Q: What does r2SCAN give for a dilute Mn solute in MgPd2Sb (space group Fm-3m) (remark: it replaces Mg)?
A: The heat of solution at saturation is 0.07 eV, the change of volume is -1.3 Å³ per solute atom and the solute moment is 4.2 μB.

Q: What does r2SCAN give for a dilute substitutional scandium impurity at the tungsten site in hexagonal WC (space group P-6m2, no. 187)?
A: The heat of solution at saturation is 2.97 eV and the change of volume is 3.2 Å³ per solute atom.

Q: What does r2SCAN give for dilute-limit Mo incorporation in cubic Ti₈ON₇ (space group Fm-3m, no. 225) (remark: it replaces Ti)?
A: The heat of solution at saturation is 2.22 eV and the change of volume is 0.7 Å³ per solute atom.

Q: What does r2SCAN give for a dilute Au solute in D022 TiAl3 (space group I4/mmm) (remark: it replaces Al)?
A: The heat of solution at saturation is 0.71 eV and the change of volume is 1.8 Å³ per solute atom.

Task: estimate the r2SCAN result for dilute-limit Sb incorporation in hexagonal Ru₂B₃ (space group P6₃/mmc, no. 194) (remark: it replaces B).
Answer: heat of solution at saturation 5.64 eV and change of volume 18.9 Å³ per solute atom

Task: estimate the r2SCAN result for dilute-limit Al incorporation in cubic ZnTi₃N (space group Pm-3m, no. 221) (remark: it replaces Zn).
Answer: heat of solution at saturation 0.17 eV and change of volume 1.2 Å³ per solute atom

Q: What does r2SCAN give for dilute-limit Mn incorporation in tetragonal SnZrTe (space group P4/nmm, no. 129) (remark: it replaces Sn)?
A: The heat of solution at saturation is 0.47 eV, the change of volume is -7.9 Å³ per solute atom and the solute moment is 4.1 μB.

Q: What does r2SCAN give for a dilute substitutional hafnium impurity at the lanthanum site in tetragonal LaB₂C₂ (space group P4/mbm, no. 127)?
A: The heat of solution at saturation is 3.16 eV and the change of volume is -9.1 Å³ per solute atom.